Simulation summary

Q: What does PET-OMAD-S (machine-learned potential) give for VNbC [P3m1]?
A: The atomic volume is 12.2 Å^3/atom.

Experiment gives SiO2 (P42/mnm) a bulk modulus of 305 GPa (stishovite, adiabatic).
Q: What does PET-OMAD-S (machine-learned potential) give for rutile-type SiO2?
A: The bulk modulus B is 281 GPa.

As measured, CsO3Br (R3m) has a formation enthalpy of -89.82 kcal/mol (298 K).
Q: What does r2SCAN give for CsO3Br [R3m]?
A: The enthalpy of formation is -0.76 eV atom⁻¹.

Q: What does PET-OMat-S (machine-learned potential) give for ZrTiN [Pmn21] (remark: without LO-TO splitting)?
A: The highest phonon wavenumber at q = 0 (without LO–TO splitting) is 538 1/cm.

Task: estimate the PET-OMat-S (machine-learned potential) result for TiWMoNi [F-43m].
Answer: bulk modulus B 197 GPa

Q: What does r2SCAN give for PtRhCu6 [P-6m2]?
A: The enthalpy of formation is -0.04 eV atom⁻¹.

Task: estimate the MACE-MPA-0 (machine-learned potential) result for half-Heusler HfPtGe (+2% biaxial strain in the (110) plane).
Answer: atomic volume 19.9 Å^3/atom

Q: What does r²SCAN+D3(BJ) give for zincblende AlAs [F-43m] (+1.5% biaxial strain in the (110) plane, other dimensions held)?
A: The energy relative to the unstrained structure is 5.821 meV atom⁻¹ and the half-trace of the in-plane stress tensor (compression negative) is 2.722 GPa.

Q: What does LDA give for TiAgAl2 [P-6m2]?
A: The enthalpy of formation is -0.25 eV atom⁻¹.

Q: What does PBEsol give for O3-NaRhO2 (+1% biaxial strain in the (11-20) plane)?
A: The longitudinal sound velocity vl (polycrystalline) is 5.921 km s⁻¹, the S-wave velocity of the polycrystalline material is 3.334 km s⁻¹ and the elastic Debye temperature θD is 497.7 K.

In the lab, Nb (Im-3m) shows a bulk modulus of 171 GPa (isothermal, diamond anvil cell XRD).
Task: estimate the PBE result for Nb [Im-3m].
Answer: bulk modulus B 171 GPa

Task: estimate the PET-MAD-S 1.6 (machine-learned potential) result for HfWSi [P3m1].
Answer: VRH shear modulus G 59.48 GPa, VRH Young's modulus 158.2 GPa, second-order elastic constant C11 216.0 GPa, second-order elastic constant C12 83.67 GPa, second-order elastic constant C13 148.0 GPa and second-order elastic constant C33 253.5 GPa